DFT-PBEsol run on Pt5Ag4(100) surface (I4/mmm), 8.5 Å slab finished: density of states within about 0.2 eV of the Fermi level = 1.012 states/eV per atom
WC run on Mg5Ag6Al (C2/m), neutral vacancy on the magnesium sublattice (site 1 of 3), 24-site supercell finished: density of states within about 0.4 eV of the Fermi level = 0.275 states/eV per atom
DFT-r2SCAN run on SrBiO2Br(010) surface (P21/m), 4.2 Å slab finished: surface energy = 0.46 J/m2
HISS run on Te2As2Se, sheet finished: calculated widest gap near the Fermi level = 1.419 eV, calculated gap between filled and empty levels = 1.419 eV